Calculated properties

α-Al2O3, rhodium-on-aluminum substitution, defect charge of 0 | r2SCAN meta-GGA (remark: such values missed their lab check, which had only other elements) | initial-state shift in Al 2p core-electron binding energy (ΔCEBE) from its perfect-crystal value, for a single atom 2.6 Å from the defect center: 0.23 eV | initial-state Al 2p core-level binding-energy shift relative to the perfect crystal, averaged over 3 atoms 2.8 Å from the defect center: 0.01 eV | initial-state Al 2p core-level binding-energy shift relative to the perfect crystal, averaged over 3 atoms 3.3 Å from the defect center: -0.10 eV